Simulation summary

We ran r2SCAN on Sr3Pt3Zn2 (Cmcm) and found that its states at Fermi level with spin-orbit coupling is 0.37 per eV per atom.

We ran r2SCAN on BaCoO2Br (Cmcm) and found that its mean spins with what they induce (Co) is 1.89 μB.

When ordered Au₃Ga₀.₅Al₀.₅ (I4/mmm) is calculated with r2SCAN, the formation energy is -0.11 eV per atom.

When AgAuZn₄ (C2/m) is calculated with r2SCAN, the permittivity at 633 nm (ε1) is -22 and the permittivity at 633 nm (ε2) is 22.

We ran r²SCAN+rVV10 on HgGeSb₂ (I4̄2d) and found that its plasma frequency is 0.46 eV, its rms Fermi velocity is 3.48 ×10⁵ m/s, its resistivity times mean free path is 884 ×10⁻¹⁶ Ω m², its lowest plasma frequency is 0.45 eV, its highest plasma frequency is 0.46 eV and its resistivity times mean free path along best axis is 865 ×10⁻¹⁶ Ω m².

We ran r2SCAN on Ti2Rh3Al (P-3m1) and found that its permittivity at 633 nm (ε1) is 6.5 and its permittivity at 633 nm (ε2) is 17.

We ran r2SCAN on MgAu₂Bi (P4/mmm) and found that its volume is 20.9 Å³ per atom.

When Nb₂RhIr₃ (Cmmm) is calculated with r2SCAN, the bulk modulus is 297 GPa.

When CsKPdF₆ (P3m1) is calculated with r2SCAN, the nearest neighbours (Pd–F) is 1.92 Å, the nearest neighbours (K–F) is 2.81 Å and the nearest neighbours (Cs–F) is 3.01 Å.

When Fe2CuAl (F-43m) is calculated with r2SCAN, the interband ε2 (3 eV) is 11 and the interband ε2 (5 eV) is 6.6.

We ran r²SCAN+rVV10 on Ba4NpS6 (R-3c) and found that its effective density of valence states at 300 K is 4.5e+19 per cm³, its distance to the next valence band of its spin is 0.06 eV and its distance to the valence top of the other spin is 0.73 eV.

When Ca₃Ti₂O₇ (I4/mmm) is calculated with r2SCAN, the bulk modulus is 167 GPa.